First-principles data

| Crystal | Symmetry | Case | Theory | Work function φ [eV] |
|---|---|---|---|---|
| Bi<sub>2</sub>Fe | I4/mcm, tetragonal | (101) slab, 10.9 Å film | r²SCAN | 4.01 |
| Te<sub>8</sub>Ti<sub>3</sub>V | R-3m, rhombohedral | two-dimensional crystal, 2 layers | r²SCAN | 5.08 |
| CNNb<sub>2</sub> | P6<sub>3</sub>/mmc, hexagonal | (11-20) slab, 7.8 Å film | r2SCAN+SOC | 3.59 |
| NbTiV | P4/nmm, tetragonal | (110) slab, 6.7 Å film | r2SCAN+rVV10 | 4.69 |
| V2AlC | R3m | (11-20) surface, 4.3 Å film | r2SCAN+D3(BJ)-ATM | 4.12 |
| GeIr | Pnma, orthorhombic | (100) slab, 8.3 Å film | PBEsol | 4.88 |
| KOsOCl4 | - | sheet | r²SCAN | 6.83 |
| Au2Cu3 | - | (001) film, about 15 Å thick, with Ag for the outermost Au | MS0 | 4.20 |
| La2Ni2Zn | Immm | (100) surface, 4.3 Å film | HSE12s+SOC | 2.80 |
| CaZr5N6 | C2/m | (010) surface, 14.6 Å film | r2SCAN+SOC | 2.65 |
| AsMn<sub>2</sub>P | Pmn2<sub>1</sub>, orthorhombic | (010) slab, 10.6 Å film | LDA | 4.69 |
| As<sub>2</sub>BaCrCu | I-4m2, tetragonal | (100) slab, 8.1 Å film | LDA | 3.84 |
| ReB2-type WB2 | P63/mmc | (10-10) surface, 7.6 Å film | LDA | 4.67 |
| Ba3Au | Cmcm | (110) surface, 4.2 Å film | r2SCAN+rVV10 | 2.38 |
| OSc | R-3m, rhombohedral | (11-20) slab, 8.2 Å film | PBEsol | 2.76 |
| Pt<sub>5</sub>Ta | Cmmm, orthorhombic | (100) slab, 9.8 Å film | HSE06 | 5.13 |